Sr2Zn5Ge3 (Cmm2), substitutional lithium on the zinc site (next to 1 Ge and 4 Zn), on 1 of 15 sublattice sites | PBEsol | substitution energy 0.31 eV
Rb2PdBrCl2I (Amm2) | r2SCAN | mean electron mass 0.75 m_e
HfTaAu (P4/nmm) | PBEsol | lowest optical phonon at the zone centre (negative if imaginary) 73.16 cm⁻¹
Sb2SSeTe (C2/m), ultrathin sheet, 1L | LDA | energy of formation -0.19 eV/atom
Sc4Au3Sn (10-10) (R-3m), film thickness 4.2 Å | r2SCAN | mean distance to the nearest neighbour 2.762 Å | distance between the film's outermost nuclei 3.261 Å | shortest distance between two atoms 2.657 Å
2H-zinc(II) selenide, substitutional tellurium on the selenium site, on 1 of 18 sublattice sites | PBEsol | computed widest gap near the Fermi level 1.218 eV | computed gap between filled and empty levels 1.218 eV; vs measured: undoped ZnSe (wurtzite, P63mc): band gap = 2.8 eV
β-bismuth tantalate, substitutional iridium on the tantalum site (site 1 of 2), on 1 of 4 sublattice sites | r2SCAN+rVV10 | net spin moment of the cell 2 μB | largest spin moment on one atom 0.814 μB
LaRuRhAs2 (I-4m2), neutral vacancy on the rhodium sublattice, 25-atom cell, μ_i = μ_i(pure element) | PET-OMAD-S (machine-learned potential) (remark: doubtful: it relaxed to a cell whose proportions differ from the given one's by over 8%) | defect formation energy 0.34 eV
HfTiMoSi6 (P2), substitutional vanadium on the hafnium site, on 1 of 4 sublattice sites | rev-vdW-DF2 | density of states within about 0.4 eV of the Fermi level 0.306 states/eV per atom
Fe3N2 (Pnma) | AM05 | density of states within about 0.4 eV of the Fermi level 0.846 states/eV per atom | spin polarisation near the Fermi level -25.50 % | largest spin moment on one atom 2.588 μB
MgVO2 (I41/amd), substitutional zirconium on the vanadium site, on 1 of 8 sublattice sites | r2SCAN+D3(BJ) | net spin moment of the cell 1 μB | largest spin moment on one atom 2.316 μB
Ca5MgGa2 (Fmmm), substitutional cadmium on the calcium site (14-fold site), on 1 of 20 sublattice sites | HSE06 | substitution energy 0.02 eV